TaS$_2$ (R$\bar{3}$m), nanosheet, 2-layer-thick film
functional: GGA-PBE
electronic DOS in a window of about ±0.2 eV centered on the Fermi energy: 0.472 states/eV per atom

frohbergite (FeTe$_2$)
functional: DFT-LDA
electronic DOS in a window of about ±0.2 eV centered on the Fermi energy: 0.172 states/eV per atom

rock-salt ZrC (Fm-3m)
functional: GGA-PBE
electronic DOS in a window of about ±0.2 eV centered on the Fermi energy: 0.154 states/eV per atom
average Fermi velocity: 5.605 10⁵ m/s

CaBi$_2$(001) slab (Cmcm), 6.8 Å thick
functional: DFT-LDA
electronic DOS in a window of about ±0.2 eV centered on the Fermi energy: 1.004 states/eV per atom

L12 MnPt3 (Pm-3m), (111) surface, 8.9 Å film
functional: DFT-LDA
electronic DOS in a window of about ±0.2 eV centered on the Fermi energy: 1.114 states/eV per atom
spin polarization near E$_F$: 14.36 %
largest local magnetic moment (spin contribution): 3.660 μ_B

Fe$_4$Co (I4/mmm)
functional: AM05
electronic DOS in a window of about ±0.2 eV centered on the Fermi energy: 0.598 states/eV per atom
spin polarization near E$_F$: 16.04 %
largest local magnetic moment (spin contribution): 2.628 μ_B

SrLa, (11-20) film, about 8 Å thick, with Ba for the outermost Sr
functional: GGA-PBE
electronic DOS in a window of about ±0.2 eV centered on the Fermi energy: 1.880 states/eV per atom

tetragonal WSi2 (I4/mmm), (001) surface, 11.7 Å film
functional: GGA-PBEsol
electronic DOS in a window of about ±0.2 eV centered on the Fermi energy: 0.520 states/eV per atom